Calculated properties

crystal; space group; functional; result
Sn3Ge3N8; P-6, #174; DFT (PBE); "elastic stiffness constant C13 39.55 GPa; elastic stiffness constant C33 267.9 GPa; elastic stiffness constant C44 45.23 GPa"
MgScGaO4; R3m, #160; DFT (PBEsol); "elastic stiffness constant C13 115.0 GPa; elastic stiffness constant C33 237.3 GPa; elastic stiffness constant C44 73.23 GPa; Poisson's ratio (Hill) 0.320; v_L (polycrystal) 7.733 km s⁻¹; isotropic aggregate V_S 3.976 km s⁻¹"
Li5Cl3Br2; R-3m, #166; DFT-LDA; "elastic stiffness constant C13 20.62 GPa; elastic stiffness constant C33 70.98 GPa; elastic stiffness constant C44 24.61 GPa; Poisson's ratio (Hill) 0.230; v_L (polycrystal) 4.866 km s⁻¹; isotropic aggregate V_S 2.882 km s⁻¹"
InGaS2; P-6m2, #187; PBE+D3(BJ); "elastic stiffness constant C13 11.24 GPa; elastic stiffness constant C33 38.29 GPa; elastic stiffness constant C44 9.35 GPa"